We ran r2SCAN+SOC on neutral V_Ti in Sc₃TiIr₄ in No. 123 (32-atom cell, from the pure elements) and found that its ΔE_f is 3.21 eV.
We ran PET-OMat-S (machine-learned potential) on neutral V_Hg in Na₂HgBr₄ in No. 65 (28-atom cell, from the pure elements) and found that its ΔE_f is 3.06 eV.
We ran PET-MAD-S 1.6 (machine-learned potential) on neutral Ga_In (5-fold site) in Ca₂Zn₄In₃Ga in No. 115 (30-atom cell, from the pure elements) and found that its ΔE_f is -0.31 eV.
When neutral Hᵢ in Zr₃C₂ in No. 166 (35-atom cell, C-rich) is calculated with r²SCAN, the ΔE_f is -0.82 eV.
We ran GGA-PBEsol on neutral Cuᵢ in Cs₂SbSnH in No. 2 (30-atom cell, from the pure elements) and found that its ΔE_f is 1.51 eV.
When neutral V_Se (next to 3 Cd and 1 Zn) in MgCdZnSe₃ in No. 156 (48-atom cell, from the pure elements) is calculated with PET-OMat-S+D3(BJ) (machine-learned potential), the ΔE_f is 2.46 eV.
We ran HSE on neutral Al_Cu in Pt₄Cu₂Al₉ in No. 2 (30-atom cell, from the pure elements) (remark: doubtful: it includes the strain energy of another functional's geometry) and found that its ΔE_f is 1.20 eV.
When neutral V_Ta (14-fold site) in Ta₄Ni₃ in No. 65 (28-atom cell, Ni-rich) is calculated with r²SCAN, the ΔE_f is 1.83 eV.